* regular Si-Si bond with added OH near the interface of Si4O5N2 on Si(001), in the silicon, 1.0 Å away from interface 1: DFT-HSE06 (remark: one site in one model; a lower structure may be missing; not checked against measurements) binding energy (positive if bound) relative to a free OH radical (Fermi level at the VBM of Si) 4.40 eV, binding energy (positive if bound) relative to a free OH radical (Fermi level at mid-gap of Si) 3.84 eV
* zinc-blende GaAs [F-43m], B on Ga's site next to a vacancy of Ga, charge -2, spin 1/2, about Cs symmetry, nucleus: As with 1 B at 2.16 Å and 3 Ga at 2.49 Å, 3.48 Å from the atom with the most spin: DFT-HSE06 quadrupole coupling eQVzz/h of ⁷⁵As 31.8 MHz, field-gradient asymmetry η 0.31, net spin on the atom (in its Voronoi cell) 0.038 electrons, net s spin on the atom (in its PAW sphere) 0.003 electrons, net p spin on the atom (in its PAW sphere) 0.021 electrons, net d spin on the atom (in its PAW sphere) 0.001 electrons